First-principles data

wurtzite ZnO (space group P63mc), Ag on Zn's site next to S on O's site, charge 0, spin 1/2, about C3v symmetry; r2SCAN on HSE06 geometries; total silver spin population 0.32 electrons; total oxygen spin population 0.34 electrons; total sulfur spin population 0.30 electrons; total zinc spin population 0.04 electrons
wurtzite GaN, silver at an interstitial site (Ag(i)), charge state +2, total spin 1/2, point group approx. Cs; PBEsol on HSE06 geometries; total silver spin population 0.12 electrons; total gallium spin population 0.02 electrons; total nitrogen spin population 0.87 electrons
c-In2O3, silver-on-indium substitution (AgIn), defect charge -1, S = 1/2, In position (6 × O, d_avg = 2.19 Å), ~C2 point symmetry; HSE; total silver spin population 0.51 electrons; total indium spin population -0.01 electrons; total oxygen spin population 0.49 electrons